Calculations on a vanadium-on-Hf substitution in monoclinic HfO<sub>2</sub> with hybrid DFT (HSE06) yield a V–O nearest-neighbour bond length for charge +1 of 1.69 Å, a displacement of V from the lattice site in charge state +1 of 0.22 Å, a V–O nearest-neighbour bond length for charge 0 of 1.83 Å, a displacement of V from the lattice site in charge state 0 of 0.13 Å, a V–O nearest-neighbour bond length for charge -1 of 2.01 Å and a displacement of V from the lattice site in charge state -1 of 0.06 Å.